Calculated properties

r2SCAN+rVV10 gives amorphous silicon aluminum oxynitride (Si0.73Al0.27O0.875N0.66) (remark: a learned potential made the glass; this method failed its lab check; its conductivities tend to be low) a Allen-Feldman thermal conductivity (100 K) of 0.483 W/(m K), a Allen-Feldman thermal conductivity (150 K) of 0.753 W/(m K), a Allen-Feldman thermal conductivity (200 K) of 0.955 W/(m K), a Allen-Feldman thermal conductivity (250 K) of 1.11 W/(m K), a Allen-Feldman thermal conductivity (400 K) of 1.37 W/(m K) and a Allen-Feldman thermal conductivity (500 K) of 1.47 W/(m K). HSE gives holes trapped by the film itself in amorphous ZrSiO4 (remark: this method missed its lab check; a learned potential made the glass) a standard deviation over sites of the vertical level above valence band (charge +1 to 0) of 0.25 eV. r2SCAN+rVV10 predicts that amorphous Hf74Sr26 oxide (remark: a learned potential made the glass) has a harmonic heat capacity (500 K) of 0.338 J/(g K) and a harmonic heat capacity (600 K) of 0.348 J/(g K). r2SCAN+rVV10 predicts that a-Hf0.52Al0.48Ox (remark: a learned potential made the glass) has an electronic dielectric constant of 3.76 and a static dielectric constant of 14.4.